| formula | system | functional | remark | result |
|---|---|---|---|---|
| the reaction COOH* → CO2* + H* on Mo(110) precovered with 10.7 O per nm² | 1.12 nm² cell | rev-vdW-DF2 | not checked against measurements; the layer rearranges into a lower form than its reference; the layer has a lower arrangement that the search missed | energy of reaction with all species adsorbed separately 0.48 eV |
| CF2* → CF* + F* on Ru(0001) already carrying 3.9 × 10¹⁴ C adatoms/cm² | 1.02 nm² cell | optB88-vdW//rev-vdW-DF2 | not checked against measurements; the search may have missed a lower arrangement of the layer | energy of reaction with all species adsorbed separately -0.60 eV |
| CH3CH(a) → CH2CH(a) + H(a) on the Al-terminated (001) face of θ-CuAl2 | - | r²SCAN+rVV10//rev-vdW-DF2 | not checked against measurements | energy of reaction with all species adsorbed separately 0.34 eV |
| reaction Al(EtCp)Cl* → AlCl* + (EtCp)* on Al/Ni-terminated NiAl(110) | - | RPBE//rev-vdW-DF2 | this method puts whole depositions too far uphill | energy of reaction with all species adsorbed separately 0.52 eV |
| amorphous Al2O3 with 7.2 OH/nm² | reaction SiMe2(tBu)(NMe2) → SiMe2(tBu)* + NMe2* (SiMe2(tBu)(NMe2) = (tert-butyl)(dimethylamino)dimethylsilane), 1.11 nm² cell | ωB97M-V//r²SCAN+rVV10 | not checked against measurements; one patch of a glass that a learned potential made; other bonds change too; the slab has a lower form | final-state energy with products adsorbed, relative to reactants at infinite separation -1.06 eV |
| the reaction cyclo[C(CH2CH3)CH2CH2CH2CH]* → cyclo[C(CH2CH3)CH2CH2CHCH]* + H* on Rh(211) | - | optB88-vdW//rev-vdW-DF2 | not checked against measurements | energy of reaction with all species adsorbed separately -0.27 eV |
| the reaction CHNCH* → HCN* + CH* on Si-terminated tetragonal MoSi2(112) | - | optB88-vdW//rev-vdW-DF2 | not checked against measurements; the surface itself rearranges | energy of reaction with all species adsorbed separately -0.97 eV |
| amorphous SiO2 with 4.1 OH per nm² | reaction O-H* + MoO2Cl2 → O-MoO2Cl* + HCl at a full inhibitor layer of bis(dimethylamino)dimethylsilane (bound by SiMe2(NMe2)2 + H* → SiC4H12N* + C2H7N; 2.1 per nm²), less one molecule per cell,, 1.45 nm² cell | r²SCAN+rVV10 | not checked against measurements; one patch of a glass that a learned potential made; the reference layer relaxed to a lower form; the slab has a lower form | final-state energy with products adsorbed, relative to reactants at infinite separation -0.10 eV; reaction energy between isolated reactants and isolated products 0.27 eV |
| Al(CH3)2Cl2* → Al(CH3)Cl2* + CH3* on Al/Co-terminated CoAl(110) | - | rev-vdW-DF2 | this method puts whole depositions too far uphill; a bond is so stretched that an adsorbate may be little more than its pieces; a pose with a barely broken bond is lower | energy of reaction with all species adsorbed separately -0.06 eV |
| 2×1-reconstructed clean Si(001) | reaction P (adatom) + Si (top layer) → P (top layer) + Si (adatom) (an adatom's exchange into the top layer), 2.36 nm² cell | HSE06-D3(BJ)//r²SCAN+rVV10 | not checked against measurements; a bare dimer is flat rather than buckled in some state; the path was followed in a higher electronic state | energy change of the reaction 0.42 eV |
| PF2* → PF* + F* on Co(0001) | - | r²SCAN+rVV10//rev-vdW-DF2 | not checked against measurements | energy of reaction with all species adsorbed separately -0.16 eV |
| the reaction CH3CCH3* → CH3CCH2* + H* on Co/Si-terminated CoSi(100) | - | RPBE//rev-vdW-DF2 | not checked against measurements | energy of reaction with all species adsorbed separately -0.11 eV |